Manganese replacing gallium (Mn_{Ga}) in wurtzite GaN (charge 0, spin 2, about C3v symmetry, nucleus: Ga with 4 N at 1.94 to 1.97 Å, 3.17 Å from the atom with the most spin, mean of 3 alike) was studied in HSE06 (remark: the isotropic part lacks core polarization), where its smallest-magnitude principal value of the ⁶⁹Ga hyperfine tensor equals 16.8 MHz, its ⁶⁹Ga A-tensor eigenvalue of intermediate magnitude equals 17.1 MHz and its largest-magnitude principal value of the ⁶⁹Ga hyperfine tensor equals 20.4 MHz.

gaseous SiMe2(iPr)⁻ (singlet, anion of: isopropyldimethylsilicon) was studied in ωB97X-D3(BJ), where its Hirshfeld charge of the silicon atom equals -0.15 e, its net Hirshfeld charge of each methyl (CH3) ligand equals -0.26 e and its Hirshfeld partial charge of the i-Pr group equals -0.33 e.

w-GaN:Gd with Gd at 16.7% of cation sites ((0001) film at -3% biaxial strain, one quasi-random Ga40Gd8N48 cell, lowest unconstrained path found for polarization reversal in 48 formula units) was studied in HSE06 on r2SCAN+rVV10 geometries (remark: not checked against measurements), where its polarization reversal barrier equals 90.1 meV per formula unit.

Within r2SCAN on r2SCAN+rVV10 geometries, a C atom (bonded to 3 H and O) of intact adsorbed SiMe3(OMe) on clean (010) face of orthorhombic NiSi (Pnma, shortest axis b) (coverage 0.89 per nm²) (remark: the thin slab distorts; the surface is metastable, as it has a lower form) is found to have an initial-state Bader charge of C (no core hole) of 0.34 e, a final-state Bader charge of C, including the core-hole charge of -0.69 e and an increase in the adsorbate's Bader electron population with the core hole (an overestimate of the charge transfer) of 0.46.

Within r2SCAN + Boltzmann transport with electron-phonon scattering, MoIr₃ [P6₃/mmc, No. 194] (remark: this method missed its lab check on Hall coefficients for a constant mean free path) is found to have an ordinary Hall coefficient for B ∥ a and ω_cτ ≪ 1 at 295 K (R_H < 0 for electrons) of 3.82 ×10⁻¹⁰ m³/C, a low-field ordinary Hall coeff. (295 K, B ∥ c, n-type negative) of 5.31 ×10⁻¹⁰ m³/C, an ordinary R_H at 295 K (low-field limit, directional average, negative if electron-like) of 4.32 ×10⁻¹⁰ m³/C and a phonon-limited μ_H at 295 K (from directional averages) of 29 cm²/(V s).

the gas-phase reaction Zn(C5Me5)2 → Zn(C5Me5) + C5Me5 was studied in a collision-limit estimate on r2SCAN-D4//PBE0-D3(BJ) (remark: not checked against measurements), where its maximum possible log10 k∞ at 200 °C, k∞ in s⁻¹ equals -3.1, its maximum possible log10 k∞ at 300 °C, k∞ in s⁻¹ equals 1.1 and its maximum possible log10 k∞ at 400 °C, k∞ in s⁻¹ equals 4.0.

Phosphorus replacing indium (P_{In}) in cubic InAs [F-43m, No. 216] (charge +2, no free-carrier scattering, 1e20 defects/cm³) was studied in PBEsol (partly with r2SCAN force constants) + T-matrix and Boltzmann transport (remark: the same calculation in r2SCAN missed its lab check on dopants that give free carriers; the defect's scattering is probably a little low; the host's gap nearly or wholly closes in this functional), where its mean inverse phonon lifetime at 0.5 THz from defect-induced force-constant changes alone equals 0.015 ns⁻¹, its mean inverse phonon lifetime at 1 THz from defect-induced force-constant changes alone equals 2.3 ns⁻¹, its mean inverse phonon lifetime at 1.5 THz from defect-induced force-constant changes alone equals 62 ns⁻¹ and its mean inverse phonon lifetime at 2 THz from defect-induced force-constant changes alone equals 74 ns⁻¹.

Within r2SCAN with half a core hole, an O atom (neighbours Ga at 1.84 Å (which has 4 O), Ga at 1.88 Å (4 O), Zn at 1.98 Å (4 O); 3.63 Å from the defect) at an O vacancy (charge 0; the missing O was bonded to 2 Ga and 1 Zn; nearest metals Ga at 1.3 Å, Ga at 1.3 Å, Zn at 3.0 Å, Zn at 3.0 Å and Zn at 3.5 Å) in a-InGaZnO (In:Ga:Zn = 1:3:6) (1 eV broadening, energy scale calibrated to ZnO's measured peak) (remark: such values missed their lab check; a learned potential made the glass; includes a lasting rearrangement of the glass) is found to have a photon energy at which the O K-edge absorption cross section first reaches 0.25 Mb of 532.68 eV, an O K-edge XAS centroid (528–548 eV) of 539.16 eV, an energy position of peak 1 of 2 in the O K-edge X-ray absorption near-edge structure of 537.4 eV and an O K-edge NEXAFS peak energy (2nd peak out of 2) of 546.0 eV.

An O atom (bonded to 3 In; 3.29 Å from the defect) at an O vacancy (charge +2; the missing O was bonded to 1 In and 2 Ga; nearest metals Ga at 2.0 Å, In at 2.4 Å, Ga at 2.6 Å, Zn at 2.6 Å and In at 3.2 Å) in a-InGaZnO (In:Ga:Zn = 1:2:1) was studied in HSE06 on r2SCAN geometries (remark: such values missed their lab check; a learned potential made the glass; includes a lasting rearrangement of the glass), where its nuclear quadrupole coupling constant C_Q of ¹⁷O equals 5.12 MHz.

Within r2SCAN+rVV10, a free-standing (100) slab of monoclinic (P21/c) HfO₂ with 6 cation layers (bare) (remark: not checked against measurements) is found to have a mean cation–anion bond length in cation layer 1 (numbered from the surface, average of the two faces) of 2.074 Å, a mean cation–anion bond length in cation layer 2 (numbered from the surface, average of the two faces) of 2.121 Å and a mean cation–anion bond length in cation layer 3 (numbered from the surface, average of the two faces) of 2.126 Å.

Nitrogen replacing oxygen (N_{O}) in wurtzite ZnO [P6₃mc, No. 186] (charge +2, spin 1/2, about Cs symmetry, nucleus: O with 1 N at 1.36 Å and 1 Zn at 2.00 Å, 1.36 Å from the atom with the most spin) was studied in PBEsol on HSE06 geometries (remark: this charge is never the stable one), where its isotropic ¹⁷O hyperfine constant A_iso equals -15.6 MHz, its anisotropic ¹⁷O hyperfine coupling constant b (A∥ = a + 2b) equals -54.8 MHz, its ¹⁷O NQCC equals -10.4 MHz and its N↑ − N↓ in the atom's Voronoi cell equals 0.333 electrons.

Within PBEsol, perovskite CaTiO₃:Ga,F (1 Ga_Ti + 1 F_O per 8 f.u.) (lowest arrangement found, stress-free, space group P1, pseudocubic axes a ≤ b ≤ c) (remark: not checked against measurements; functionals disagree on how polar it is; includes local shifts around the defects) is found to have an average Ti polar off-centering along a of 0.011 Å, an average Ti polar off-centering along b of 0.013 Å and a site-averaged Ti polar displacement δ_c of 0.065 Å.

Within r2SCAN+rVV10, w-AlN:Ga with Ga at 50% of cation sites (stress-free, one quasi-random Al24Ga24N48 cell, uniform polarization reversal through the layered hexagonal structure) is found to have a P_s along c (ΔP/2) of 135.5 μC/cm², an anion switching displacement relative to the cations (mean) of 1.235 Å and a path-averaged dynamical charge of the anion of -2.97 e.

Within HSE06-D3(BJ)//r2SCAN+rVV10, the reaction Mo(cht)(CO)3 → Mo(cht)(CO)2* + CO (Mo(cht)(CO)3 = tricarbonyl(cycloheptatriene)molybdenum) on amorphous SiO₂ surface with an OH density of 4.1 nm⁻² (1.45 nm² cell) (remark: r2SCAN+rVV10 missed its lab check on barriers; one patch of a glass that a learned potential made; the slab has a lower form) is found to have an E_a from the adsorbed state of 1.84 eV and a transition-state energy relative to the separated reactants of 0.57 eV.

a parallel bilayer of MoS2 in AbA BcB stacking (at +2% biaxial strain, sites lettered from the bottom, anions in capitals) was studied in rev-vdW-DF2 (remark: not checked against measurements), where its electrostatic potential difference (vacuum above minus vacuum below) equals -69.3 mV, its rigid-layer shear mode frequency equals 23.2 cm^-1, its rigid-layer breathing mode frequency equals 37.8 cm^-1, its energy separation of the two uppermost valence bands at the K point equals 75 meV and its average electrostatic potential at the top-layer atoms relative to the bottom-layer atoms equals -68.0 mV.

the reaction Ru(cymene)(chd)(g) + 7 HCOOH(g) → Ru(s) + 14 CO(g) + 9 CH4(g) (chd: 1,3-cyclohexadiene, cymene: p-cymene) was studied in RPBE//rev-vdW-DF2 (remark: this method missed its lab check, putting depositions too far uphill), where its reaction energy (electronic) equals 4.77 eV, its reaction free energy at 200 °C with each gas at 1 bar equals -7.57 eV, its reaction free energy at 300 °C with each gas at 1 bar equals -9.85 eV and its reaction free energy at 400 °C with each gas at 1 bar equals -12.10 eV.

Within r2SCAN + Boltzmann transport with a constant mean free path, rock-salt HgTe [Fm-3m, No. 225] (r2SCAN structure) (remark: this method missed its lab check; without dispersion, so weakly bound layers or chains may lie too far apart; the lattice has imaginary phonons at 295 K in one or more functionals; the mean Hall coefficient's sign depends on the scattering that is assumed) is found to have an ordinary Hall effect (OHE) coefficient at 295 K (weak field, negative for electrons) of 1.90 ×10⁻¹⁰ m³/C.

w-AlN:Sc with Sc at 8.33% of cation sites (stress-free, one quasi-random Al44Sc4N48 cell, single domain) was studied in PBEsol, where its d33 equals 8.7 pm/V, its d31 equals -3.4 pm/V, its d15 equals -3.0 pm/V and its effective piezoelectric coefficient d33,f of a clamped film along c equals 6.02 pm/V.

W((CH3)3CN)2 adsorbed on W(110) was studied in rev-vdW-DF2, where its net Bader charge of the adsorbate equals -0.97 e, its work-function difference between the surface with and without the adsorbate, one adsorbate per 1.78 nm² equals -0.95 eV and its ω_max of the adsorbate (harmonic) equals 3013 cm^-1.

Ta-O bond breaking by acid hydrolysis (H₃O⁺, aqueous) in the TaO(OH)₂-OTaO(OH)₂ cluster model of Ta₂O₅ (6 further explicit waters, etchant at 1 mol/L, hydrolysis) was studied in r2SCAN-D4/SMD//B3LYP-D4 (remark: this method missed its lab check; includes the metal's uptake of water; the metal may hold too few waters; forms with a further bridge, which can be much lower, were left out), where its relative Gibbs energy of the pre-reactive complex (25 °C, separated reactants as zero) equals -107.0 kJ/mol, its ΔG_TS relative to the free reactants for Ta–O bond scission at 25 °C equals -14.9 kJ/mol and its relative Gibbs energy of the post-reaction complex (25 °C, separated reactants as zero) equals -61.0 kJ/mol.

Within harmonic transition-state theory on optB88-vdW//rev-vdW-DF2, the reaction C5H6* → C5H5* + H* on the Si-terminated TaSi₂(10-12) surface (remark: the same calculation in rev-vdW-DF2 missed its lab check on barriers; a much lower path may exist) is found to have a log₁₀ of the forward rate constant k_f (s⁻¹) at 200 °C of 3.2, a log₁₀ of the forward rate constant k_f (s⁻¹) at 300 °C of 5.1, a log₁₀ of the forward rate constant k_f (s⁻¹) at 400 °C of 6.5, a log10 of the backward rate constant in site⁻¹ s⁻¹ at 300 °C and unit coverages of 4.2 and a log10 γ at 300 °C, γ = reaction probability per gas-surface collision of -2.9.

Within harmonic transition-state theory on RPBE//rev-vdW-DF2, BH₃(ads) → BH₂(ads) + H(ads) on the Ni(111) surface is found to have a log₁₀ of the forward rate constant k_f (s⁻¹) at 200 °C of 11.9, a log₁₀ of the forward rate constant k_f (s⁻¹) at 300 °C of 12.2, a log₁₀ of the forward rate constant k_f (s⁻¹) at 400 °C of 12.5, a log10 of the backward rate constant in site⁻¹ s⁻¹ at 300 °C and unit coverages of 10.7 and a log10 γ at 300 °C, γ = reaction probability per gas-surface collision of 0.0.

Within r²SCAN, a Zn atom (bonded to 4 O at 1.96 to 2.01 Å) in amorphous In-Zn oxide (In:Zn = 5:1) (defect-free, quenched sample 1) (remark: such values missed their lab check; a learned potential made the glass) is found to have an electric quadrupole interaction constant C_Q(⁶⁷Zn) of -14.2 MHz and an EFG tensor asymmetry of 0.63.

Within r²SCAN, the Σ5 (210)[001] symmetric tilt grain boundary in C11b WSi2 (remark: not checked against measurements) is found to have an interfacial work of separation of 3.49 J m⁻².